dhcp La (P63/mmc); revPBE; spin moment of La 0.00 μB
C15 LaRu2; r²SCAN+D4; spin moment of La 0.03 μB; spin moment of Ru 0.18 μB
La5Si3 (I4/mcm); rVV10; spin moment of La 0.00 μB